Simulation summary

According to r2SCAN+rVV10, Si(100)/MgSiAs$_{2}$(001), fit 3 (remark: this method missed its lab check) has a VBO (Si − MgSiAs$_{2}$) of 0.57 eV and a CBO (Si − MgSiAs$_{2}$) of -0.13 eV.
According to r2SCAN+rVV10, Ho(0001) on a VTc(111) substrate has a work of separation of 3.94 J/m2, a smallest cross-interface atomic separation of 2.53 Å and an interfacial contact potential of -0.87 eV.
At the r2SCAN+rVV10 level, VB(010) on a Tc(10$\bar{1}$0) substrate shows a work of separation of 5.70 J/m2, a smallest cross-interface atomic separation of 2.05 Å and an interfacial contact potential of 0.68 eV.
According to r2SCAN+rVV10 with HSE06 band edges, NaScO$_{2}$(10$\bar{1}$4)/cubic LaAlO$_{3}$(110) has a VBO (NaScO$_{2}$ − LaAlO$_{3}$) of 0.32 eV and a CBO (NaScO$_{2}$ − LaAlO$_{3}$) of 1.23 eV.
At the r2SCAN level, NiAs on CdTe(001) shows an interface energy of 0.85 J/m2.
According to r2SCAN+rVV10, P63/mmc Ta2GaC(0001) on I4/mmm Li2CN2(101) has a smallest cross-interface atomic separation of 2.24 Å and an interface dipole barrier of 2.81 eV.
At the r2SCAN+rVV10 level, Ag$_{2}$BaS$_{2}$(0001) on a rhombohedral Ga$_{2}$O$_{3}$(0001) substrate shows a work of separation of 1.00 J/m2, a smallest cross-interface atomic separation of 2.41 Å and an interface dipole barrier of -1.35 eV.
According to r2SCAN, the crystalline ZrC–ZrO$_{2}$ interface (remark: a learned potential made the glass) has a work function Φ of the detached electrode of 3.785 eV and an unrelaxed W$_{sep}$ of 2.046 J/m2.